{"formula": "Pnma SnS(100) on Fm-3m CeO2(111)", "xc": "r2SCAN+rVV10 with HSE06 band edges", "valence offset (film less substrate) [eV]": 2.45}
{"formula": "tetragonal PdS(110) on top of monoclinic Y₂SiO₅(20-1)", "xc": "r2SCAN+rVV10", "work of separation [J/m²]": 0.55, "shortest distance across [Å]": 2.10, "interface dipole [eV]": 0.20}
{"formula": "tetragonal CuAl₂(110) on top of tetragonal FeF₂(101)", "xc": "r2SCAN+rVV10", "remark": "this method failed a lab check: work of separation", "work of separation [J/m²]": 0.88}
{"formula": "interstitial lithium at the interface of germanium grown on (001)-oriented Si₀.₂₅Ge₀.₇₅", "case": "0.79×10¹⁴ per cm²", "xc": "r2SCAN", "remark": "the alloy is an ordered stand-in", "segregation energy (from the interior of Si0.25Ge0.75) [eV]": 0.01, "segregation energy (from the interior of Ge) [eV]": 0.00}
{"formula": "cubic TmMg(100) on top of cubic KH(100)", "xc": "r2SCAN+rVV10", "remark": "this method failed a lab check: work of separation", "work of separation [J/m²]": 0.53}
{"formula": "IrSi/Si(001), with B segregation", "xc": "r2SCAN", "interface energy [J/m²]": 1.25}
{"formula": "cubic CdF₂(110)/cubic DyNiSb(110)", "xc": "r2SCAN+rVV10 with HSE06 band edges", "remark": "4f levels left out", "valence offset (film less substrate) [eV]": -5.16, "conduction offset (film less substrate) [eV]": -0.37}
{"formula": "cubic Ni(110)/trigonal GeO₂(10-11) interface", "xc": "r2SCAN+rVV10 with HSE06 band edges", "remark": "this method failed a lab check: a barrier's change between two metals on one substrate", "electron barrier [eV]": 1.04, "hole barrier [eV]": 4.39}
{"formula": "rhombohedral Ba₂NF(10-14) on top of orthorhombic Ag₂SO₄(011)", "xc": "r2SCAN+rVV10", "work of separation [J/m²]": 1.46, "shortest distance across [Å]": 2.05, "interface dipole [eV]": -3.34}
{"formula": "I4/mmm MoSi2(101) on R-3m CaCN2(01-12)", "xc": "r2SCAN+rVV10", "remark": "this method failed a lab check: work of separation", "work of separation [J/m²]": 0.79}
{"formula": "crystalline AlIr on amorphous HfO2 with 2 O/nm² between them", "xc": "r2SCAN", "remark": "a learned potential made the glass; this method failed its lab check", "effective work function [eV]": 4.201}
{"formula": "GaSb/Hg0.1875Cd0.8125Se on Hg0.1875Cd0.8125Se(110)", "xc": "HSE06 + spin-orbit coupling", "hole barrier from the first layer into the second [eV]": 1.248, "theoretical first layer's gap [eV]": 0.554, "theoretical second layer's gap [eV]": 1.040}